First-principles data

Task: estimate the r²SCAN result for CsO2 in C2/m.
Answer: crystal density 3.88 g/cc, signed distance to the hull of all other phases (positive above) -81 meV atom⁻¹ and cohesive energy 3.08 eV/atom
Measurements on CsO2 (I4/mmm) find a density of 3.77 g/cm³ (292 K, pycnometry in toluene).

Q: What does r²SCAN give for MgAg2GeTe4 in I-42m?
A: The crystal density is 5.34 g/cc, the signed distance to the hull of all other phases (positive above) is 15 meV atom⁻¹ and the cohesive energy is 2.87 eV/atom.

Task: estimate the r²SCAN result for AlAgCs2F6 in R-3m.
Answer: crystal density 4.92 g/cc, signed distance to the hull of all other phases (positive above) -20 meV atom⁻¹ and cohesive energy 4.37 eV/atom

Task: estimate the r²SCAN result for RhMoTi3 in I4mm.
Answer: crystal density 7.35 g/cc, signed distance to the hull of all other phases (positive above) 35 meV atom⁻¹, cohesive energy 5.44 eV/atom and DOS(E_F) 1.07 per eV per atom

Q: What does GGA-PBEsol give for Ti6InBi in Pm-3?
A: The crystal density is 7.17 g/cc and the DOS(E_F) is 1.72 per eV per atom.

Task: estimate the r²SCAN result for CaLiPO4 in P61.
Answer: crystal density 2.93 g/cc, signed distance to the hull of all other phases (positive above) 14 meV atom⁻¹ and cohesive energy 5.54 eV/atom

Q: What does r²SCAN give for GaV3N in Cmcm?
A: The crystal density is 6.64 g/cc, the signed distance to the hull of all other phases (positive above) is 4 meV atom⁻¹, the cohesive energy is 5.10 eV/atom and the DOS(E_F) is 0.49 per eV per atom.

Task: estimate the r²SCAN result for Ir5Ru4 in I4/mmm.
Answer: crystal density 18.14 g/cc, signed distance to the hull of all other phases (positive above) 27 meV atom⁻¹, cohesive energy 6.78 eV/atom and DOS(E_F) 0.87 per eV per atom

Q: What does r²SCAN give for AlRh3Mn2 in Cmmm?
A: The crystal density is 8.98 g/cc, the signed distance to the hull of all other phases (positive above) is -2 meV atom⁻¹, the cohesive energy is 5.09 eV/atom and the DOS(E_F) is 0.39 per eV per atom.

Task: estimate the r2SCAN+rVV10 result for delafossite ScAgO2.
Answer: crystal density 5.63 g/cc, signed distance to the hull of all other phases (positive above) -24 meV atom⁻¹ and cohesive energy 5.80 eV/atom

Q: What does r2SCAN+U give for NiAsO3 in P1?
A: The crystal density is 5.76 g/cc.

Task: estimate the r2SCAN+rVV10 result for ZnCu2SiTe2Se2 in P1.
Answer: crystal density 5.61 g/cc, signed distance to the hull of all other phases (positive above) 31 meV atom⁻¹ and cohesive energy 3.46 eV/atom